optB88-vdW//rev-vdW-DF2 predicts that O atom transfer from adsorbed MoO2Br to the Si-terminated (112) surface of tetragonal MoSi2, leaving MoOBr* (remark: the same calculation in rev-vdW-DF2 missed its lab check; the surface itself rearranges) has a reaction barrier measured from the adsorbed reactant of 1.01 eV.
r2SCAN+rVV10//rev-vdW-DF2 gives the reaction Ti(N(CH3)2)Cl2* → Ti(N(CH3)2)Cl* + Cl* on Si-terminated C54-TiSi2(111) (remark: the same calculation in rev-vdW-DF2 missed its lab check) a reaction barrier measured from the adsorbed reactant of 0.50 eV.
RPBE//rev-vdW-DF2 predicts that *Mo(CO)2 → *Mo(CO) + *CO on β-Mo2N(001) (Mo/N-terminated) (remark: the surface itself rearranges; the saddle has no imaginary mode on a rigid slab) has a reaction barrier measured from the adsorbed reactant of 1.19 eV.
r2SCAN+rVV10//rev-vdW-DF2 gives the elementary step Al(CH3)2Cl2* + * → Al(CH3)Cl2* + CH3* on Al-terminated RuAl(100) (remark: the same calculation in rev-vdW-DF2 missed its lab check) a reaction barrier measured from the adsorbed reactant of 0.55 eV.
r2SCAN+rVV10//rev-vdW-DF2 gives CH2CCCHCH2CHC* → CCHCH2CHC* + CH2C* on Ir(111) (remark: the same calculation in rev-vdW-DF2 missed its lab check) a reaction barrier measured from the adsorbed reactant of 0.79 eV.
rev-vdW-DF2 gives the reaction Rh(hfac)* → Rh(CF3C(O)CC(CF3)O)* + H* on Rh(211) (hfac: hexafluoroacetylacetonate) (remark: this method missed its lab check) a reaction barrier measured from the adsorbed reactant of 1.04 eV.
rev-vdW-DF2 predicts that the reaction Ru(cyclo[C(CH2CH2)CHCHCHCHCH])* → Ru* + cyclo[C(CH2CH2)CHCHCHCHCH]* on Ru(10-15) (remark: this method missed its lab check; the barrier may be too low, as DFT didn't follow the whole path) has a reaction barrier measured from the adsorbed reactant of 0.99 eV.
r2SCAN+rVV10//rev-vdW-DF2 predicts that the reaction CH3CH2I* → C2H5* + I* on Mo(110) (remark: the same calculation in rev-vdW-DF2 missed its lab check) has a reaction barrier measured from the adsorbed reactant of 0.24 eV and an apparent activation energy relative to the gas-phase reactant of -1.31 eV.
rev-vdW-DF2 predicts that the cleavage of adsorbed Si2Cl6 into 2 surface-bound SiCl3 fragments on the Si-terminated (210) facet of TiSi (unit cell with b < c < a) (remark: this method missed its lab check; DFT didn't follow the whole path) has a reaction barrier measured from the adsorbed reactant of 0.38 eV and an apparent activation energy relative to the gas-phase reactant of -0.61 eV.
r2SCAN+rVV10//rev-vdW-DF2 gives the reaction NiCp2* → Ni(Cp)* + (Cp)* on Si-terminated NiSi2(111) (remark: the same calculation in rev-vdW-DF2 missed its lab check; DFT didn't follow the whole path) a reaction barrier measured from the adsorbed reactant of 0.54 eV and an apparent activation energy relative to the gas-phase reactant of -0.48 eV.
r2SCAN+rVV10//rev-vdW-DF2 predicts that the surface reaction NH(ads) → H(ads) + N(ads) on Al/Co-terminated CoAl(110) (remark: the same calculation in rev-vdW-DF2 missed its lab check; the slab's lower magnetic state isn't used) has a reaction barrier measured from the adsorbed reactant of 1.47 eV.
r2SCAN+rVV10//rev-vdW-DF2 predicts that Si2(ads) → 2 Si(ads) on mixed-terminated (Al/Sc) Al3Sc(111) (remark: the same calculation in rev-vdW-DF2 missed its lab check; the saddle has no imaginary mode on a rigid slab; the barrier may be too low, as DFT didn't follow the whole path) has a reaction barrier measured from the adsorbed reactant of 0.00 eV.